{"compound": "FeMo₇(P₂O₇)₈", "space_group": "P1̄", "method": "r2SCAN+U", "bulk modulus B0 [GPa]": 61}
{"compound": "Ba8FeNb7O28", "space_group": "Cm", "method": "DFT (r2SCAN)", "bulk modulus B0 [GPa]": 48}
{"compound": "Bi₄Sb₂S₉", "space_group": "P2₁/m", "method": "r2SCAN+rVV10", "bulk modulus B0 [GPa]": 35}
{"compound": "SrZnB₂O₅", "space_group": "C2", "method": "r2SCAN+rVV10", "bulk modulus B0 [GPa]": 73}
{"compound": "scandium orthotantalate", "space_group": "Cmmm", "method": "DFT (r2SCAN)", "bulk modulus B0 [GPa]": 208}
{"compound": "Sc₃As₂S", "space_group": "P3̄m1", "method": "DFT (r2SCAN)", "bulk modulus B0 [GPa]": 94}
{"compound": "Sr₃Ga₃N₅", "space_group": "P1̄", "method": "r2SCAN+rVV10", "bulk modulus B0 [GPa]": 106}
{"compound": "La₂Rh₇", "space_group": "R3̄m", "method": "DFT (r2SCAN)", "bulk modulus B0 [GPa]": 165}
{"compound": "N₂S₄O₂", "space_group": "P1̄", "method": "r2SCAN+rVV10", "bulk modulus B0 [GPa]": 12}
{"compound": "Zr₂Tc", "space_group": "Cmcm", "method": "DFT (r2SCAN)", "bulk modulus B0 [GPa]": 130}
{"compound": "Rh₂Sn", "space_group": "Pnma", "method": "DFT (r2SCAN)", "bulk modulus B0 [GPa]": 198}
{"compound": "CaInN", "space_group": "P4/nmm", "method": "DFT (r2SCAN)", "bulk modulus B0 [GPa]": 77}
{"compound": "Sr2Pt6Al", "space_group": "C2/m", "method": "r2SCAN+rVV10", "bulk modulus B0 [GPa]": 143}
{"compound": "ZnAlON", "space_group": "Pmc21", "method": "r2SCAN+rVV10", "bulk modulus B0 [GPa]": 175}
{"compound": "KP₃O₈", "space_group": "P3̄", "method": "DFT (r2SCAN)", "bulk modulus B0 [GPa]": 46}
{"compound": "Mo₂Co", "space_group": "I4/mcm", "method": "DFT (r2SCAN)", "bulk modulus B0 [GPa]": 257}
{"compound": "TiTaC₂", "space_group": "R3̄m", "method": "DFT (r2SCAN)", "bulk modulus B0 [GPa]": 298}
{"compound": "CuTe₈S₇O₃₂", "space_group": "P1", "method": "DFT (r2SCAN)", "bulk modulus B0 [GPa]": 17}
{"compound": "Y4CoGa3", "space_group": "Pmm2", "method": "DFT (r2SCAN)", "bulk modulus B0 [GPa]": 68}
{"compound": "RbAg₂SbS₄", "space_group": "P3₂21", "method": "r2SCAN+rVV10", "bulk modulus B0 [GPa]": 37}
{"compound": "NbVC2", "space_group": "R-3m", "method": "DFT (r2SCAN)", "bulk modulus B0 [GPa]": 288}
{"compound": "BaGa2O4", "space_group": "P21", "method": "DFT (r2SCAN)", "bulk modulus B0 [GPa]": 79}
{"compound": "BaAg₂Ge₂", "space_group": "I4/mmm", "method": "r2SCAN+rVV10", "bulk modulus B0 [GPa]": 68}
{"compound": "lithium lead triiodide", "space_group": "R3̄", "method": "DFT (r2SCAN)", "bulk modulus B0 [GPa]": 18}